{"formula": "the aqueous oxidation of the Al-N bond of AlCl2(H2O)-NH2 (a cluster model of AlN) by Br2", "case": "3 further explicit waters, etchant at 1 mol/L, multistep oxidation", "xc": "ωB97M-V/SMD//B3LYP-D4", "remark": "this method missed its lab check; the metal has fewer neighbors than in many solids, so may react far more easily than its film; the metal may hold too few waters; ωB97M-V's barriers on metals are below measured ones", "gas-phase ΔEel part of the activation Gibbs energy at 25 °C [kJ mol⁻¹]": -25.8, "ΔΔG‡_solv (continuum model, 25 °C) [kJ mol⁻¹]": 63.2, "zero-point energy contribution to the Gibbs free energy of activation at 25 °C [kJ mol⁻¹]": 6.3, "thermal enthalpy term in the activation free energy at 25 °C [kJ mol⁻¹]": -4.2, "ΔG‡ − ΔH‡ at 25 °C (entropic term, −TΔS‡) [kJ mol⁻¹]": 67.2}
{"formula": "aqueous-phase oxidation of the Ge-Ge bond of GeH2(OH)-GeH3 (Ge cluster model) by H2O2 + NH3", "case": "3 extra explicit H2O, preassociated etchant at 1 mol/L, concerted oxidation", "xc": "ωB97M-V/SMD//B3LYP-D4", "remark": "this method missed its lab check; ωB97M-V's barriers for Ge and SiGe are far above those from measured etch rates", "gas-phase ΔEel part of the activation Gibbs energy at 25 °C [kJ mol⁻¹]": 42.9, "ΔΔG‡_solv (continuum model, 25 °C) [kJ mol⁻¹]": 7.4, "zero-point energy contribution to the Gibbs free energy of activation at 25 °C [kJ mol⁻¹]": 7.0, "thermal enthalpy term in the activation free energy at 25 °C [kJ mol⁻¹]": -1.3, "ΔG‡ − ΔH‡ at 25 °C (entropic term, −TΔS‡) [kJ mol⁻¹]": 57.9}
{"formula": "the aqueous cleavage of the Ti-O bond of Ti(OH)3-OTi(OH)3 (a cluster model of TiO2) by HF2⁻", "case": "no further explicit waters, etchant at 1 mol/L, a path on which the metal first binds the new group", "xc": "ωB97M-V/SMD//B3LYP-D4", "remark": "this method missed its lab check; the metal has fewer neighbors than in many solids, so may react far more easily than its film; the metal may hold too few waters; with so few waters the barrier may be far off; ωB97M-V's barriers on metals are below measured ones; forms with a further bridge, which can be much lower, were left out", "gas-phase ΔEel part of the activation Gibbs energy at 25 °C [kJ mol⁻¹]": 56.2, "ΔΔG‡_solv (continuum model, 25 °C) [kJ mol⁻¹]": -19.7, "zero-point energy contribution to the Gibbs free energy of activation at 25 °C [kJ mol⁻¹]": 2.7, "thermal enthalpy term in the activation free energy at 25 °C [kJ mol⁻¹]": -3.8, "ΔG‡ − ΔH‡ at 25 °C (entropic term, −TΔS‡) [kJ mol⁻¹]": 9.1}
{"formula": "breaking of the Si-O bond in a cluster model of SiO2, Si(OH)3-OSiH3, on reaction with H3PO4 in the aqueous phase", "case": "microsolvated by 6 extra waters, 1 mol/L etchant, associative route", "xc": "ωB97M-V/SMD//B3LYP-D4", "remark": "this method missed its lab check", "gas-phase ΔEel part of the activation Gibbs energy at 25 °C [kJ mol⁻¹]": 11.4, "ΔΔG‡_solv (continuum model, 25 °C) [kJ mol⁻¹]": -14.4, "zero-point energy contribution to the Gibbs free energy of activation at 25 °C [kJ mol⁻¹]": 11.0, "thermal enthalpy term in the activation free energy at 25 °C [kJ mol⁻¹]": -0.5, "ΔG‡ − ΔH‡ at 25 °C (entropic term, −TΔS‡) [kJ mol⁻¹]": 57.8}
{"formula": "Si–O bond cleavage in Si(OH)2F-OSiH3 (a cluster model of SiO2) by OH⁻ in aqueous solution", "case": "microsolvated by 6 extra waters, 1 mol/L etchant, associative route", "xc": "ωB97M-V/SMD//B3LYP-D4", "remark": "this method missed its lab check", "gas-phase ΔEel part of the activation Gibbs energy at 25 °C [kJ mol⁻¹]": 54.6, "ΔΔG‡_solv (continuum model, 25 °C) [kJ mol⁻¹]": -3.5, "zero-point energy contribution to the Gibbs free energy of activation at 25 °C [kJ mol⁻¹]": -0.8, "thermal enthalpy term in the activation free energy at 25 °C [kJ mol⁻¹]": -6.2, "ΔG‡ − ΔH‡ at 25 °C (entropic term, −TΔS‡) [kJ mol⁻¹]": 14.7}
{"formula": "SiHF-Si bond along an edge of a ten-atom silicon cage with H caps, as on Si(100), under aqueous peracetic acid/HF oxidation", "case": "stepwise oxidation mechanism, with 3 additional explicit waters, etchant as a preformed complex at 1 M", "xc": "ωB97M-V/SMD//B3LYP-D4", "remark": "this method missed its lab check", "gas-phase ΔEel part of the activation Gibbs energy at 25 °C [kJ mol⁻¹]": 10.3, "ΔΔG‡_solv (continuum model, 25 °C) [kJ mol⁻¹]": 0.0, "zero-point energy contribution to the Gibbs free energy of activation at 25 °C [kJ mol⁻¹]": 2.4, "thermal enthalpy term in the activation free energy at 25 °C [kJ mol⁻¹]": -0.5, "ΔG‡ − ΔH‡ at 25 °C (entropic term, −TΔS‡) [kJ mol⁻¹]": 59.5}
{"formula": "aqueous-phase HF2⁻ attack cleaving the Zr–N linkage of the Zr(OH)3-NHZr(OH)3 cluster representing an oxidized zirconium nitride surface", "case": "3 additional explicit water molecules, 1 M etchant, pathway in which the metal first binds the incoming group", "xc": "ωB97M-V/SMD//B3LYP-D4", "remark": "this method missed its lab check; the metal has fewer neighbors than in many solids, so may react far more easily than its film; the metal may hold too few waters; ωB97M-V's barriers on metals are below measured ones; forms with a further bridge, which can be much lower, were left out", "gas-phase ΔEel part of the activation Gibbs energy at 25 °C [kJ mol⁻¹]": 64.7, "ΔΔG‡_solv (continuum model, 25 °C) [kJ mol⁻¹]": 1.4, "zero-point energy contribution to the Gibbs free energy of activation at 25 °C [kJ mol⁻¹]": -1.1, "thermal enthalpy term in the activation free energy at 25 °C [kJ mol⁻¹]": -0.1, "ΔG‡ − ΔH‡ at 25 °C (entropic term, −TΔS‡) [kJ mol⁻¹]": 0.0}
{"formula": "reaction of F⁻ with SiF3-C6H5 in water that breaks the Si-C bond (cluster model of an as-made or post-plasma low-k film)", "case": "microsolvated by 3 extra waters, 1 mol/L etchant, associative route", "xc": "ωB97M-V/SMD//B3LYP-D4", "remark": "this method missed its lab check", "gas-phase ΔEel part of the activation Gibbs energy at 25 °C [kJ mol⁻¹]": 135.8, "ΔΔG‡_solv (continuum model, 25 °C) [kJ mol⁻¹]": -16.3, "zero-point energy contribution to the Gibbs free energy of activation at 25 °C [kJ mol⁻¹]": -8.0, "thermal enthalpy term in the activation free energy at 25 °C [kJ mol⁻¹]": -5.1, "ΔG‡ − ΔH‡ at 25 °C (entropic term, −TΔS‡) [kJ mol⁻¹]": 11.1}
{"formula": "Cd–S bond scission in Cd(OH)(H2O)2-SH, a molecular model of CdS, via acidic hydrolysis with H3O⁺ in water", "case": "hydrolysis reaction, 3 additional explicit waters, etchant concentration 1 mol/L", "xc": "ωB97M-V/SMD//B3LYP-D4", "remark": "this method missed its lab check; the metal has fewer neighbors than in many solids, so may react far more easily than its film; the metal may hold too few waters; ωB97M-V's barriers on metals are below measured ones", "gas-phase ΔEel part of the activation Gibbs energy at 25 °C [kJ mol⁻¹]": 92.7, "ΔΔG‡_solv (continuum model, 25 °C) [kJ mol⁻¹]": -36.7, "zero-point energy contribution to the Gibbs free energy of activation at 25 °C [kJ mol⁻¹]": -3.4, "thermal enthalpy term in the activation free energy at 25 °C [kJ mol⁻¹]": -1.2, "ΔG‡ − ΔH‡ at 25 °C (entropic term, −TΔS‡) [kJ mol⁻¹]": 1.8}
{"formula": "breaking of the Sc-N bond in a cluster model of ScN, ScCl2(H2O)-NHSc(OH)2(H2O), on reaction with H3PO4 in the aqueous phase", "case": "3 additional explicit water molecules, 1 M etchant, pathway in which the metal first binds the incoming group", "xc": "ωB97M-V/SMD//B3LYP-D4", "remark": "this method missed its lab check; rough, as its top isn't a saddle; the metal has fewer neighbors than in many solids, so may react far more easily than its film; the metal may hold too few waters; ωB97M-V's barriers on metals are below measured ones; forms with a further bridge, which can be much lower, were left out", "gas-phase ΔEel part of the activation Gibbs energy at 25 °C [kJ mol⁻¹]": 31.0, "ΔΔG‡_solv (continuum model, 25 °C) [kJ mol⁻¹]": 41.3, "zero-point energy contribution to the Gibbs free energy of activation at 25 °C [kJ mol⁻¹]": -1.3, "thermal enthalpy term in the activation free energy at 25 °C [kJ mol⁻¹]": -1.3, "ΔG‡ − ΔH‡ at 25 °C (entropic term, −TΔS‡) [kJ mol⁻¹]": 2.9}
{"formula": "hydrolytic scission, facilitated by aqueous H3PO4, of the silicon–nitrogen bond in SiH(NH2)2-NHSiH3 (a cluster representing hydrogen-rich nitride or polysilazane)", "case": "microsolvated by 3 extra waters, 1 mol/L etchant, associative route", "xc": "ωB97M-V/SMD//B3LYP-D4", "remark": "this method missed its lab check; probably overstates the barrier, as another protonated group would leave first; another of the molecules may react from a side branch more easily; ωB97M-V's Si-N barriers are far below those from measured etch rates", "gas-phase ΔEel part of the activation Gibbs energy at 25 °C [kJ mol⁻¹]": 205.0, "zero-point energy contribution to the Gibbs free energy of activation at 25 °C [kJ mol⁻¹]": 6.9, "thermal enthalpy term in the activation free energy at 25 °C [kJ mol⁻¹]": -6.3, "ΔG‡ − ΔH‡ at 25 °C (entropic term, −TΔS‡) [kJ mol⁻¹]": 12.8}
{"formula": "breaking of the Mo-O bond in a cluster model of MoO3, MoO2(OH)-OMoO2OH, on reaction with H3PO4 in the aqueous phase", "case": "4 additional explicit water molecules, 1 M etchant, pathway in which the metal first binds the incoming group", "xc": "ωB97M-V/SMD//B3LYP-D4", "remark": "this method missed its lab check; the metal has fewer neighbors than in many solids, so may react far more easily than its film; the metal may hold too few waters; ωB97M-V's barriers on metals are below measured ones; forms with a further bridge, which can be much lower, were left out", "gas-phase ΔEel part of the activation Gibbs energy at 25 °C [kJ mol⁻¹]": -12.7, "ΔΔG‡_solv (continuum model, 25 °C) [kJ mol⁻¹]": 63.5, "zero-point energy contribution to the Gibbs free energy of activation at 25 °C [kJ mol⁻¹]": -7.4, "thermal enthalpy term in the activation free energy at 25 °C [kJ mol⁻¹]": -1.3, "ΔG‡ − ΔH‡ at 25 °C (entropic term, −TΔS‡) [kJ mol⁻¹]": 2.9}
{"formula": "solution-phase oxidation by ClO⁻ of the Si–Ge linkage in Si(OH)3–GeH3 (a cluster mimicking SiGe, with water as solvent)", "case": "concerted oxidation with 3 additional explicit waters, etchant concentration 1 mol L⁻¹", "xc": "ωB97M-V/SMD//B3LYP-D4", "remark": "this method missed its lab check; only the oxidant's O transfer was searched, and its Cl transfer may be much faster; ωB97M-V's barriers for Ge and SiGe are far above those from measured etch rates", "gas-phase ΔEel part of the activation Gibbs energy at 25 °C [kJ mol⁻¹]": -103.2, "ΔΔG‡_solv (continuum model, 25 °C) [kJ mol⁻¹]": 62.6, "zero-point energy contribution to the Gibbs free energy of activation at 25 °C [kJ mol⁻¹]": 15.8, "thermal enthalpy term in the activation free energy at 25 °C [kJ mol⁻¹]": -4.4, "ΔG‡ − ΔH‡ at 25 °C (entropic term, −TΔS‡) [kJ mol⁻¹]": 65.3}
{"formula": "aqueous cleavage of the Si-O bond of Si(OH)2-O in the ring Si(OH)2O(SiH2O)4 (a cluster model of SiO2) by OH⁻ with N(CH3)4⁺", "case": "associative reaction path, 1 M etchant as a preformed complex, 3 added explicit waters", "xc": "ωB97M-V/SMD//B3LYP-D4", "remark": "this method missed its lab check", "gas-phase ΔEel part of the activation Gibbs energy at 25 °C [kJ mol⁻¹]": 54.9, "ΔΔG‡_solv (continuum model, 25 °C) [kJ mol⁻¹]": -0.4, "zero-point energy contribution to the Gibbs free energy of activation at 25 °C [kJ mol⁻¹]": 2.0, "thermal enthalpy term in the activation free energy at 25 °C [kJ mol⁻¹]": -6.4, "ΔG‡ − ΔH‡ at 25 °C (entropic term, −TΔS‡) [kJ mol⁻¹]": 14.5}
{"formula": "Ge-H bond cleavage in GeH(SiH3)2-H (SiGe cluster model) by aqueous NH2O⁻", "case": "extra explicit H2O: 3, etchant: 1 mol/L, pathway: direct, no adduct", "xc": "ωB97M-V/SMD//B3LYP-D4", "remark": "this method missed its lab check; ωB97M-V's barriers for Ge and SiGe are far above those from measured etch rates", "gas-phase ΔEel part of the activation Gibbs energy at 25 °C [kJ mol⁻¹]": 43.2, "ΔΔG‡_solv (continuum model, 25 °C) [kJ mol⁻¹]": 35.8, "zero-point energy contribution to the Gibbs free energy of activation at 25 °C [kJ mol⁻¹]": -6.4, "thermal enthalpy term in the activation free energy at 25 °C [kJ mol⁻¹]": 2.6, "ΔG‡ − ΔH‡ at 25 °C (entropic term, −TΔS‡) [kJ mol⁻¹]": 47.4}
{"formula": "the aqueous cleavage of the Si-N bond of Si(NH2)3-NH2 (a cluster model of silicon nitride) by HF2⁻", "case": "2 further explicit waters, etchant at 1 mol/L, associative path", "xc": "ωB97M-V/SMD//B3LYP-D4", "remark": "this method missed its lab check; ωB97M-V's Si-N barriers are far below those from measured etch rates", "gas-phase ΔEel part of the activation Gibbs energy at 25 °C [kJ mol⁻¹]": 21.9, "ΔΔG‡_solv (continuum model, 25 °C) [kJ mol⁻¹]": -42.2, "zero-point energy contribution to the Gibbs free energy of activation at 25 °C [kJ mol⁻¹]": 15.9, "thermal enthalpy term in the activation free energy at 25 °C [kJ mol⁻¹]": 1.2, "ΔG‡ − ΔH‡ at 25 °C (entropic term, −TΔS‡) [kJ mol⁻¹]": 45.5}
{"formula": "the aqueous cleavage of the Si-Cl bond of SiH3-Cl by HF", "case": "3 further explicit waters, etchant at 1 mol/L, associative path", "xc": "ωB97M-V/SMD//B3LYP-D4", "remark": "this method missed its lab check", "gas-phase ΔEel part of the activation Gibbs energy at 25 °C [kJ mol⁻¹]": -0.1, "ΔΔG‡_solv (continuum model, 25 °C) [kJ mol⁻¹]": -14.7, "zero-point energy contribution to the Gibbs free energy of activation at 25 °C [kJ mol⁻¹]": 1.4, "thermal enthalpy term in the activation free energy at 25 °C [kJ mol⁻¹]": 1.1, "ΔG‡ − ΔH‡ at 25 °C (entropic term, −TΔS‡) [kJ mol⁻¹]": 39.6}
{"formula": "reaction SiF3-OZr(OH)3 + HF + H3O⁺ (aqueous Si–O cleavage, Zr silicate cluster model)", "case": "associative reaction path, 1 M etchant as a preformed complex, 3 added explicit waters", "xc": "ωB97M-V/SMD//B3LYP-D4", "remark": "this method missed its lab check; the metal has fewer neighbors than in many solids, so may react far more easily than its film; the metal may hold too few waters; forms with a further bridge, which can be much lower, were left out", "gas-phase ΔEel part of the activation Gibbs energy at 25 °C [kJ mol⁻¹]": 87.6, "ΔΔG‡_solv (continuum model, 25 °C) [kJ mol⁻¹]": -49.3, "zero-point energy contribution to the Gibbs free energy of activation at 25 °C [kJ mol⁻¹]": -2.5, "thermal enthalpy term in the activation free energy at 25 °C [kJ mol⁻¹]": -1.3, "ΔG‡ − ΔH‡ at 25 °C (entropic term, −TΔS‡) [kJ mol⁻¹]": 2.1}
{"formula": "HO2⁻ oxidation of the Si-Si bond in SiF3-Si(SiH3)(GeH3)2, a cluster model of SiGe, in water", "case": "with 3 extra water molecules treated explicitly, 1 mol L⁻¹ etchant, oxidation via a multistep mechanism", "xc": "ωB97M-V/SMD//B3LYP-D4", "remark": "this method missed its lab check", "gas-phase ΔEel part of the activation Gibbs energy at 25 °C [kJ mol⁻¹]": 8.3, "ΔΔG‡_solv (continuum model, 25 °C) [kJ mol⁻¹]": 35.6, "zero-point energy contribution to the Gibbs free energy of activation at 25 °C [kJ mol⁻¹]": -5.0, "thermal enthalpy term in the activation free energy at 25 °C [kJ mol⁻¹]": -0.5, "ΔG‡ − ΔH‡ at 25 °C (entropic term, −TΔS‡) [kJ mol⁻¹]": 1.1}
{"formula": "the aqueous cleavage of the Si-N bond of SiF3-N(SiH3)2 (a cluster model of silicon nitride) by acid hydrolysis with H3O⁺", "case": "4 further explicit waters, etchant at 1 mol/L, associative path", "xc": "ωB97M-V/SMD//B3LYP-D4", "remark": "this method missed its lab check; probably too high, as the hydronium must stay beside the bond; ωB97M-V's Si-N barriers are far below those from measured etch rates", "gas-phase ΔEel part of the activation Gibbs energy at 25 °C [kJ mol⁻¹]": 42.8, "ΔΔG‡_solv (continuum model, 25 °C) [kJ mol⁻¹]": -43.1, "zero-point energy contribution to the Gibbs free energy of activation at 25 °C [kJ mol⁻¹]": -3.4, "thermal enthalpy term in the activation free energy at 25 °C [kJ mol⁻¹]": -2.5, "ΔG‡ − ΔH‡ at 25 °C (entropic term, −TΔS‡) [kJ mol⁻¹]": 60.1}
{"formula": "aqueous-phase reaction of NH2O⁻ with SiH(SiH3)F-SiH3 (Si cluster model) that breaks the Si-Si bond", "case": "microsolvated by 3 extra waters, 1 mol/L etchant, associative route", "xc": "ωB97M-V/SMD//B3LYP-D4", "remark": "this method missed its lab check", "gas-phase ΔEel part of the activation Gibbs energy at 25 °C [kJ mol⁻¹]": 79.0, "ΔΔG‡_solv (continuum model, 25 °C) [kJ mol⁻¹]": -13.1, "zero-point energy contribution to the Gibbs free energy of activation at 25 °C [kJ mol⁻¹]": -8.7, "thermal enthalpy term in the activation free energy at 25 °C [kJ mol⁻¹]": 1.9, "ΔG‡ − ΔH‡ at 25 °C (entropic term, −TΔS‡) [kJ mol⁻¹]": -6.2}
{"formula": "silicon–fluorine bond scission in Si(OH)3-F on reaction with OH⁻ under aqueous conditions", "case": "microsolvated by 2 extra waters, 1 mol/L etchant, associative route", "xc": "ωB97M-V/SMD//B3LYP-D4", "remark": "this method missed its lab check", "gas-phase ΔEel part of the activation Gibbs energy at 25 °C [kJ mol⁻¹]": 31.0, "ΔΔG‡_solv (continuum model, 25 °C) [kJ mol⁻¹]": 13.1, "zero-point energy contribution to the Gibbs free energy of activation at 25 °C [kJ mol⁻¹]": -1.6, "thermal enthalpy term in the activation free energy at 25 °C [kJ mol⁻¹]": -5.5, "ΔG‡ − ΔH‡ at 25 °C (entropic term, −TΔS‡) [kJ mol⁻¹]": 13.0}
{"formula": "aqueous cleavage of the Hf-O bond of Hf(OH)3-OY(OH)2(H2O) (a cluster model of doped or mixed HfO2) by acid hydrolysis with H3O⁺", "case": "hydrolysis reaction, 3 additional explicit waters, etchant concentration 1 mol/L", "xc": "ωB97M-V/SMD//B3LYP-D4", "remark": "this method missed its lab check; the metal has fewer neighbors than in many solids, so may react far more easily than its film; the metal may hold too few waters; ωB97M-V's barriers on metals are below measured ones; forms with a further bridge, which can be much lower, were left out", "gas-phase ΔEel part of the activation Gibbs energy at 25 °C [kJ mol⁻¹]": 67.2, "ΔΔG‡_solv (continuum model, 25 °C) [kJ mol⁻¹]": -0.1, "thermal enthalpy term in the activation free energy at 25 °C [kJ mol⁻¹]": 0.6}
{"formula": "Ge–Si bond cleavage in GeH2(SiH3)-SiH3 (a cluster model of SiGe) by HF2⁻ in aqueous solution", "case": "no-adduct direct mechanism, +1 explicit H2O, 1 M etchant", "xc": "ωB97M-V/SMD//B3LYP-D4", "remark": "this method missed its lab check; with so few waters the barrier may be far off; ωB97M-V's barriers for Ge and SiGe are far above those from measured etch rates", "gas-phase ΔEel part of the activation Gibbs energy at 25 °C [kJ mol⁻¹]": 55.1, "ΔΔG‡_solv (continuum model, 25 °C) [kJ mol⁻¹]": 64.9, "zero-point energy contribution to the Gibbs free energy of activation at 25 °C [kJ mol⁻¹]": -8.4, "thermal enthalpy term in the activation free energy at 25 °C [kJ mol⁻¹]": 4.4, "ΔG‡ − ΔH‡ at 25 °C (entropic term, −TΔS‡) [kJ mol⁻¹]": 38.3}